Computed values

Calculations on BiLuO3 [C2/c] with r²SCAN yield a wavenumber of the most intense infrared band of 231 cm⁻¹, an IR intensity of the most intense mode of 661 km/mol, a total infrared intensity of 4059 km/mol and a largest ω_LO among the polar modes of 605 cm⁻¹. With r2SCAN and HSE06, we obtain for copper selenate [P2_1/m] a wavenumber of the most intense infrared band of 697 cm⁻¹, an IR intensity of the most intense mode of 696 km/mol, a total infrared intensity of 2988 km/mol and a largest ω_LO among the polar modes of 955 cm⁻¹. Calculations on FeK3O3 [C2/m] with r2SCAN+U and HSE06 yield a wavenumber of the most intense infrared band of 595 cm⁻¹, an IR intensity of the most intense mode of 627 km/mol, a total infrared intensity of 2636 km/mol and a largest ω_LO among the polar modes of 672 cm⁻¹. With r2SCAN and HSE06, we obtain for CaO4Ru [P-1] a wavenumber of the most intense infrared band of 674 cm⁻¹, an IR intensity of the most intense mode of 977 km/mol, a total infrared intensity of 4363 km/mol and a largest ω_LO among the polar modes of 863 cm⁻¹. Calculations on O5Sc2Ti [Cmc2_1] with r²SCAN yield a wavenumber of the most intense infrared band of 414 cm⁻¹, an IR intensity of the most intense mode of 2760 km/mol, a total infrared intensity of 10519 km/mol and a largest ω_LO among the polar modes of 857 cm⁻¹. Calculations on MgMoO6Sc2 [P1] with r2SCAN+U and HSE06 yield a wavenumber of the most intense infrared band of 445 cm⁻¹, an IR intensity of the most intense mode of 1538 km/mol, a total infrared intensity of 10543 km/mol and a largest ω_LO among the polar modes of 758 cm⁻¹. Calculations on LiTaF6 [R-3] with r²SCAN yield a wavenumber of the most intense infrared band of 573 cm⁻¹, an IR intensity of the most intense mode of 817 km/mol, a total infrared intensity of 2587 km/mol and a largest ω_LO among the polar modes of 674 cm⁻¹. Calculations on cesium uranyl nitrate [R-3c] with r²SCAN yield a wavenumber of the most intense infrared band of 1536 cm⁻¹, an IR intensity of the most intense mode of 3117 km/mol, a total infrared intensity of 6631 km/mol and a largest ω_LO among the polar modes of 1576 cm⁻¹. Calculations on B3O9ScSr3 [R-3] with r²SCAN yield a wavenumber of the most intense infrared band of 1196 cm⁻¹, an IR intensity of the most intense mode of 3781 km/mol, a total infrared intensity of 12958 km/mol and a largest ω_LO among the polar modes of 1350 cm⁻¹. With r2SCAN+U and PBEsol+U, we obtain for BaCo2O7Sn2 [C2/m] a wavenumber of the most intense infrared band of 289 cm⁻¹, an IR intensity of the most intense mode of 1156 km/mol, a total infrared intensity of 8612 km/mol and a largest ω_LO among the polar modes of 771 cm⁻¹. Calculations on Bi2SSr4 [Cmce] with r2SCAN+rVV10 and r2SCAN yield a wavenumber of the most intense infrared band of 309 cm⁻¹, an IR intensity of the most intense mode of 360 km/mol, a total infrared intensity of 1806 km/mol and a largest ω_LO among the polar modes of 322 cm⁻¹. With r2SCAN+U and HSE06, we obtain for paraelectric hexagonal YMnO3 [P63/mmc] a wavenumber of the most intense infrared band of 226 cm⁻¹, an IR intensity of the most intense mode of 1899 km/mol, a total infrared intensity of 5015 km/mol and a largest ω_LO among the polar modes of 780 cm⁻¹. With r2SCAN+U and HSE06, we obtain for AlCrMgO4 spinel [Imma] a wavenumber of the most intense infrared band of 491 cm⁻¹, an IR intensity of the most intense mode of 636 km/mol, a total infrared intensity of 4776 km/mol and a largest ω_LO among the polar modes of 800 cm⁻¹. With r2SCAN+rVV10 and r2SCAN, we obtain for double perovskite AgAuCl6Cs2 [I4/mmm] a wavenumber of the most intense infrared band of 110 cm⁻¹, an IR intensity of the most intense mode of 218 km/mol, a total infrared intensity of 713 km/mol and a largest ω_LO among the polar modes of 328 cm⁻¹. Calculations on MgCdSeS [P3m1] with r2SCAN+rVV10 and r2SCAN yield a wavenumber of the most intense infrared band of 286 cm⁻¹, an IR intensity of the most intense mode of 397 km/mol, a total infrared intensity of 1123 km/mol and a largest ω_LO among the polar modes of 385 cm⁻¹. With r²SCAN, we obtain for AgGeBO4 [I-4] a wavenumber of the most intense infrared band of 888 cm⁻¹, an IR intensity of the most intense mode of 2815 km/mol, a total infrared intensity of 5722 km/mol and a largest ω_LO among the polar modes of 1037 cm⁻¹.